{"formula": "cubic O3PbTi", "sg": "#221", "case": "Pmmm initial structure", "xc": "GW (G0W0 from PBE)", "calculated E_g [eV]": 2.83}
{"formula": "GaInMg2O5", "sg": "#194", "xc": "LDA", "calculated E_g [eV]": 1.76}
{"formula": "CZn2", "sg": "#225", "xc": "LDA", "G_Hill [GPa]": 90.73, "E_VRH [GPa]": 229.7, "elastic stiffness coefficient c11 [GPa]": 333.1, "elastic stiffness coefficient c12 [GPa]": 78.45, "elastic stiffness coefficient c44 [GPa]": 72.12}
{"formula": "wurtzite MgTe", "xc": "PET-OMat-S (machine-learned potential)", "G_Hill [GPa]": 11.84, "E_VRH [GPa]": 31.75, "elastic stiffness coefficient c11 [GPa]": 50.76, "elastic stiffness coefficient c12 [GPa]": 28.34, "elastic stiffness coefficient c13 [GPa]": 21.54, "elastic stiffness coefficient c33 [GPa]": 55.07}
{"formula": "CLiMnO4", "sg": "#62", "xc": "PBE+U", "average volume per atom [Å3/atom]": 11.9}
{"formula": "C5Hf6N", "sg": "#164", "xc": "r²SCAN", "density of electronic states g(E) within roughly 0.4 eV on either side of the Fermi level [states/eV per atom]": 0.131}
{"formula": "Al2Ga2GeO8", "sg": "#12", "xc": "PBEsol", "unit-cell parameter a [Å]": 11.91, "b [Å]": 2.950, "lattice parameter c [Å]": 9.287, "calculated density [g/cm^3]": 4.892, "average distance from each atom to its closest neighbor [Å]": 1.845, "lattice angle β of the conventional cell [degrees]": 124.9}
{"formula": "MoN2V", "sg": "#194", "xc": "PBE", "average volume per atom [Å3/atom]": 9.3}
{"formula": "Pd3CuSn4", "sg": "P-3m1", "xc": "PET-OMat-S (machine-learned potential)", "G_Hill [GPa]": 19.80, "E_VRH [GPa]": 55.27, "elastic stiffness coefficient c11 [GPa]": 95.85, "elastic stiffness coefficient c12 [GPa]": 80.02, "elastic stiffness coefficient c13 [GPa]": 82.41, "elastic stiffness coefficient c33 [GPa]": 128.1}
{"formula": "B2 AlNi", "case": "at p = 12 GPa", "xc": "WC", "density of electronic states g(E) within roughly 0.2 eV on either side of the Fermi level [states/eV per atom]": 0.386, "⟨v_F⟩ [10⁵ m/s]": 7.679}
{"formula": "P2Pd", "sg": "#139", "xc": "vdW-DF-C09", "remark": "without LO-TO splitting", "top zone-centre optical mode [cm-1]": 239}
{"formula": "Ag2CuSn", "sg": "#6", "case": "-1.6% strain applied along the [010] axis", "xc": "PBEsol", "calculated E_g [eV]": 0.00}